Computed values

ωB97M-V/SMD//B3LYP-D4 gives Sn–O bond cleavage by F⁻ in the tin silicate cluster model Sn(OH)3-OSi(OH)3 in aqueous solution (explicit solvation by 3 further H2O, 1 mol dm⁻³ etchant, mechanism in which the metal first coordinates the new ligand) (remark: this method missed its lab check; the metal has fewer neighbors than in many solids, so may react far more easily than its film; the metal may hold too few waters; ωB97M-V's barriers on metals are below measured ones; forms with a further bridge, which can be much lower, were left out) an activation free energy at 25 °C (largest rise from the reactants or any earlier minimum) of 35.7 kJ mol⁻¹ and a log10 of the pseudo-first-order Eyring rate constant per bond in s⁻¹ at 25 °C and 1 mol/L etchant of 6.5. r²SCAN-D4/SMD//B3LYP-D4 predicts that the aqueous cleavage of the Si-O bond of Si(OH)2-O in the ring Si(OH)2O(Si(OH)2O)2 (a cluster model of strained SiO2) by water (helped by H3PO4) (extra explicit waters: 3, etchant: 1 M, mechanism: direct (no adduct), path: alternative to the lowest found) (remark: this method missed its lab check) has an activation free energy at 25 °C (largest rise from the reactants or any earlier minimum) of 74.8 kJ mol⁻¹. ωB97M-V/C-PCM//B3LYP-D4 gives the oxidation of the Si–Ge linkage in the SiGe model compound Si(OH)3–GeH3 with AcOOH in H2O (3 more waters included explicitly, 1 mol dm⁻³ etchant, oxidation proceeds stepwise) (remark: this method missed its lab check; ωB97M-V's barriers for Ge and SiGe are far above those from measured etch rates) an activation free energy at 25 °C (largest rise from the reactants or any earlier minimum) of 102.0 kJ mol⁻¹ and a log10 of the pseudo-first-order Eyring rate constant per bond in s⁻¹ at 25 °C and 1 mol/L etchant of -5.1. PBE0-D3(BJ)/SMD//B3LYP-D4 gives the oxidation of the Si-Si bond in the silicon cluster model Si(SiH3)F2-SiH3 by aqueous H2O2/HCl (3 extra waters included explicitly, relative to the preassociated etchant at 1 M, multistep oxidation path) (remark: this method missed its lab check) an activation free energy at 25 °C (largest rise from the reactants or any earlier minimum) of 70.5 kJ mol⁻¹ and a log10 of the per-bond transition state theory rate in s⁻¹ at 25 °C with 1 M preformed etchant complex of 0.4. ωB97M-V/C-PCM//B3LYP-D4 predicts that the aqueous cleavage of the Al-N bond of Al(OH)2(H2O)-NHAl(OH)2(H2O) (a cluster model of AlN) by HBr (3 further explicit waters, etchant at 1 mol/L, its parts already together, direct path with no adduct) (remark: this method missed its lab check; the metal has fewer neighbors than in many solids, so may react far more easily than its film; the metal may hold too few waters; ωB97M-V's barriers on metals are below measured ones; forms with a further bridge, which can be much lower, were left out) has an activation free energy at 25 °C (largest rise from the reactants or any earlier minimum) of 57.3 kJ mol⁻¹ and a log10 of the per-bond transition state theory rate in s⁻¹ at 25 °C with 1 M preformed etchant complex of 2.8. ωB97M-V/C-PCM//B3LYP-D4 gives water-induced Y–O bond scission in aqueous Y(OH)2(H2O)-OY(OH)2(H2O) (a molecular model of Y2O3) (extra explicit H2O: 3, medium: pure water, reaction: hydrolysis) (remark: this method missed its lab check; rough, as its top isn't a saddle; the metal has fewer neighbors than in many solids, so may react far more easily than its film; the metal may hold too few waters; ωB97M-V's barriers on metals are below measured ones; forms with a further bridge, which can be much lower, were left out) an activation free energy at 25 °C (largest rise from the reactants or any earlier minimum) of 44.2 kJ mol⁻¹ and a log10(k_Eyring/s⁻¹) per bond at 25 °C in pure water of 5.0. r²SCAN-D4/SMD//B3LYP-D4 predicts that the rupture of the Si–N linkage of Si(NH2)F2–NHSiH3 (a molecular model of silicon nitride) by HF and H3O⁺ acting together in water (3 additional explicit water molecules, 1 M preassociated etchant, alternative associative pathway, not the lowest path found) (remark: this method missed its lab check; ωB97M-V's Si-N barriers are far below those from measured etch rates) has an activation free energy at 25 °C (largest rise from the reactants or any earlier minimum) of 46.4 kJ mol⁻¹. ωB97M-V/SMD//B3LYP-D4 gives the aqueous cleavage of the Si-O bond of SiF-O at a corner of the cage Si4O6, whose other corners bear H (a cluster model of SiO2) by water (3 further explicit waters, in pure water, associative path) (remark: this method missed its lab check) an activation free energy at 25 °C (largest rise from the reactants or any earlier minimum) of 29.5 kJ mol⁻¹ and a log10(k_Eyring/s⁻¹) per bond at 25 °C in pure water of 7.6.